When monoclinic Zn4SSe3 [Pm] is calculated with DFT (r2SCAN), the density ρ is 5.027 g/cm³ and the mean nearest-neighbour distance is 2.394 Å. We ran DFT (PBE) on trigonal CSi3 [P3] and found that its density ρ is 2.671 g/cm³, its mean nearest-neighbour distance is 1.946 Å, its a is 6.003 Å, its lattice parameter c is 5.754 Å and its C-site bond length averaged over the 4 nearest neighbours is 1.898 Å. We ran DFT (r2SCAN) on monoclinic Rb4ZnHgCl8 [Pm] and found that its density ρ is 3.280 g/cm³, its mean nearest-neighbour distance is 2.642 Å, its a is 7.139 Å, its b is 7.227 Å, its lattice parameter c is 9.291 Å and its conventional unit-cell parameter β is 109.7 deg. When tetragonal Sr2HfSnO6 [P4/mbm] is calculated with DFT (PBEsol), the density ρ is 7.050 g/cm³, the mean nearest-neighbour distance is 2.163 Å, the a is 5.709 Å and the lattice parameter c is 8.217 Å. When Mn2SSe [P4mm] is calculated with rev-vdW-DF2, the density ρ is 5.276 g/cm³, the mean nearest-neighbour distance is 2.272 Å, the a is 3.533 Å, the lattice parameter c is 5.572 Å and the Mn-site bond length averaged over the 8 nearest neighbours is 2.401 Å. We ran DFT (PBE) on hexagonal Zr5AlSb3 [P6_3/mcm] and found that its density ρ is 7.328 g/cm³, its mean nearest-neighbour distance is 2.877 Å, its a is 8.705 Å, its lattice parameter c is 5.859 Å and its Al-site bond length averaged over the 8 nearest neighbours is 2.815 Å. In the lab, CO2 (solid, Pa-3) shows a density of 1.56 g/cm³ (solid). When hexagonal carbon dioxide [P6_422] is calculated with DFT (PBEsol), the density ρ is 3.020 g/cm³, the mean nearest-neighbour distance is 1.388 Å, the a is 4.253 Å, the lattice parameter c is 4.635 Å and the C-site bond length averaged over the 4 nearest neighbours is 1.388 Å. We ran DFT (PBEsol) on orthorhombic Zr2NbCN2 [Immm] and found that its density ρ is 7.522 g/cm³, its mean nearest-neighbour distance is 2.247 Å, its a is 3.212 Å, its b is 4.495 Å, its lattice parameter c is 9.644 Å and its Zr-site bond length averaged over the 6 nearest neighbours is 2.268 Å. We ran DFT (PBE) on tetragonal GaB2P3 [I-4m2] and found that its density ρ is 3.539 g/cm³, its mean nearest-neighbour distance is 2.066 Å, its a is 3.398 Å, its lattice parameter c is 14.97 Å and its B-site bond length averaged over the 4 nearest neighbours is 2.024 Å. When hexagonal WSnTe4 [P-6m2] is calculated with rev-vdW-DF2, the density ρ is 8.005 g/cm³, the mean nearest-neighbour distance is 2.918 Å, the a is 3.611 Å, the lattice parameter c is 14.93 Å and the Te-site bond length averaged over the 3 nearest neighbours is 2.918 Å. We ran DFT (PBE) on tetragonal WAl3 [I4/mmm] and found that its density ρ is 7.200 g/cm³, its mean nearest-neighbour distance is 2.717 Å, its a is 3.842 Å, its lattice parameter c is 8.273 Å and its W-site bond length averaged over the 12 nearest neighbours is 2.788 Å. When K2NaCrF6 (Fm-3m) is measured, a = 8.275 Å (elpasolite). We ran DFT (PBE) on cubic elpasolite K2NaCrF6 and found that its density ρ is 2.992 g/cm³, its mean nearest-neighbour distance is 2.175 Å, its a is 8.402 Å and its Cr-site bond length averaged over the 6 nearest neighbours is 1.932 Å.